DFT results

crystal & symmetry & functional & remark & result & experimental value \\
\hline
Ta-V-Mn compound Ta3VMn2 & P4/mmm & r2SCAN & - & imaginary part of the dielectric constant due to interband transitions at 3 eV 24; imaginary part of the dielectric constant due to interband transitions at 5 eV 15 & - \\
tantalum vanadium cobalt carbide (Ta6V3Co3C2) & Imm2 & r2SCAN & - & net magnetization 0.23 T; spin polarization at the Fermi level -1 % & - \\
lanthanum silver nitride (La4AgN) & Pmmn & r2SCAN & elastically unstable & elastic constant C11 57.7 GPa; elastic constant C12 22.4 GPa; elastic constant C13 31.2 GPa; elastic constant C22 61.4 GPa; elastic constant C23 35.5 GPa; elastic constant C33 55.6 GPa & - \\
Hf-Fe-Co compound Hf2FeCo & Fm-3m & r2SCAN & - & plasma energy ħω_p 4.60 eV; rms electron group velocity at EF 5.40 ×10⁵ m/s; product of resistivity and mean free path 12.9 ×10⁻¹⁶ Ω m²; charge-current spin polarization Pj 55 % & - \\
Ca2Zn3Al & P63/mmc & r2SCAN & - & B0 56 GPa & - \\
RbFeSe2O7 & R-3m & r2SCAN+U & - & mean Fe spin magnetic moment including the spin polarization it induces 5 μ_B & - \\
Hf-In-Ga compound Hf4In5Ga2 & P2/m & r2SCAN & - & optical dielectric constant (real part, 633 nm) 5.2; dielectric loss factor ε″ at 633 nm wavelength 25 & - \\
potassium thallium zinc fluoride (K3Tl3ZnF8) & R-3m & r2SCAN & - & NN Zn–F separation 2.07 angstrom; NN K–F separation 2.59 angstrom; NN Tl–F separation 2.73 angstrom & - \\
La-Pd-Au compound LaPdAu & Cmcm & r2SCAN & - & density of states at the Fermi level 0.43 per eV per atom & - \\
AlCaNaSi2O7 & P21 & r2SCAN shifted to the HSE06 gap & - & refractive index extrapolated to infinite wavelength 1.59; optical dielectric constant 2.54; refractive index n (λ = 589 nm) 1.61; optical birefringence (λ → ∞) 0.013; optical birefringence at 589 nm 0.013; Abbe's number 71 & AlCaNaSi2O7 (sodium melilite, P-421m): refractive index 1.58 (at 589 nm, in the basal plane) \\
rubidium potassium plutonium oxide (RbK4Pu3O12) & I4/m & r2SCAN+U & - & V/N 16.5 Å³ per atom & - \\
C4H6N2O & Fdd2 & r2SCAN+rVV10 & - & electric field gradient Vzz at O 13.2 ×10²¹ V/m²; O-site field-gradient asymmetry parameter 0.54; magnitude of the O quadrupole coupling constant 8.20 MHz; position of the highest-frequency peak in the oxygen NQR spectrum 2.34 MHz & - \\
C10H8Br2CdCl2N2 & P21/c & HSE06 & - & calculated smallest direct band-gap energy Eg,dir 4.47 eV; bandgap calculated with spin–orbit coupling (SOC) 4.14 eV & - \\
tantalum iridium boride (TaIrB) & Pmma & r2SCAN & - & average net Bader charge per Ta atom 1.62 e; average net Bader charge per Ir atom -1.00 e; average net Bader charge per B atom -0.62 e & - \\
ZrTa2Nb2 & R-3m & r2SCAN & - & Fermi-level DOS including spin-orbit effects 1.49 per eV per atom; cohesive energy per atom with spin-orbit coupling (SOC) 6.56 eV/atom & - \\
potassium lead titanium oxide (K2Pb2Ti2O7) & P-3 & r2SCAN shifted to the HSE06 gap & - & refractive index extrapolated to infinite wavelength 1.93; optical dielectric constant 3.74; refractive index n (λ = 589 nm) 1.99; optical birefringence (λ → ∞) 0.091; optical birefringence at 589 nm 0.107; Abbe's number 22 & - \\
thallium copper thorium telluride (Tl2Cu2ThTe4) & C2/m & r2SCAN+rVV10 & - & electron effective mass for density of states calculations 0.82 m_e; 300 K effective density of conduction-band states NC 1.9e+19 cm⁻³; energy separation between the two lowest conduction bands 0.82 eV; hole effective mass 1.1 m_e; valence band DOS mass 1.5 m_e; hole effective density of states (Nv) at 300 K 4.5e+19 cm⁻³ & - \\
Y-Rh-Au compound Y2RhAu & Amm2 & r2SCAN & - & average net Bader charge per Y atom 1.67 e; average net Bader charge per Rh atom -1.67 e; average net Bader charge per Au atom -1.66 e & - \\
CuAg2SiSe4 & I-4 & r2SCAN & - & spectral extent of optical hyperbolicity 0.00 eV; mean interband ε″ (800–2500 nm) 6.5 & - \\
LaSiAs3 & Pbca & r2SCAN & - & average net Bader charge per La atom 1.67 e; average net Bader charge per Si atom 1.37 e; average net Bader charge per As atom -1.01 e & - \\
C8H12O2 & P21/c & r2SCAN+rVV10 & - & hole band mass in a direction inclined at 17° to [100] 2.2 m_e; mh at 17° to the (001) plane normal 9.3 m_e; hole mass along the b-axis 10 m_e & - \\
C18H8O2S2 & P21/c & r2SCAN+rVV10 shifted to the HSE06 gap & - & RI at 589 nm (29° from the c axis) 1.96; n (E ∥ b, λ = 589 nm) 2.29; n(589 nm) at 37° from the a axis 3.52 & - \\
ordered NaMgSb0.5P0.5 & P4mm & r2SCAN & - & splitting of the top two valence bands 0.00 eV & - \\
C13H12BrF3O2 & P21 & r2SCAN+rVV10 & - & formation energy relative to the convex hull 236 meV per atom; E_coh 4.83 eV/atom; calculated density 1.78 g/cm³ & - \\